First-principles data

rhombohedral perovskite LaGaO₃
functional: r²SCAN
volumetric mass density: 7.23 g cm⁻³
E_hull (compound itself excluded from the hull): -15 meV/atom
cohesion energy: 6.02 eV atom⁻¹
expt.: LaGaO3 (perovskite, Pnma): density 7.208 g/cm³ (from unit-cell volume)

Si₂Se (space group Cmce)
functional: r²SCAN
volumetric mass density: 3.53 g cm⁻³
E_hull (compound itself excluded from the hull): 176 meV/atom
cohesion energy: 4.04 eV atom⁻¹

Cr₄SiSe₈ (space group F4̄3m)
functional: r²SCAN
volumetric mass density: 5.11 g cm⁻³
E_hull (compound itself excluded from the hull): 39 meV/atom
cohesion energy: 3.71 eV atom⁻¹

Sr₂ZnIrO₆ (space group I4/m)
functional: r²SCAN
volumetric mass density: 7.10 g cm⁻³
E_hull (compound itself excluded from the hull): -28 meV/atom
cohesion energy: 4.91 eV atom⁻¹

AgCd2AlSe4 (space group I-42m)
functional: r²SCAN
volumetric mass density: 5.25 g cm⁻³
E_hull (compound itself excluded from the hull): -1 meV/atom
cohesion energy: 3.09 eV atom⁻¹

MgZn₂S₃ (space group Cc)
functional: r²SCAN
volumetric mass density: 3.38 g cm⁻³
E_hull (compound itself excluded from the hull): 20 meV/atom
cohesion energy: 3.45 eV atom⁻¹

Fe₄CoSn (space group P4/mmm)
functional: r²SCAN
volumetric mass density: 8.55 g cm⁻³
E_hull (compound itself excluded from the hull): 204 meV/atom
cohesion energy: 4.33 eV atom⁻¹
D(EF): 0.59 per eV per atom

Sr₂MnTaO₆ (space group C2/m)
functional: r2SCAN+U
volumetric mass density: 6.73 g cm⁻³
E_hull (compound itself excluded from the hull): -23 meV/atom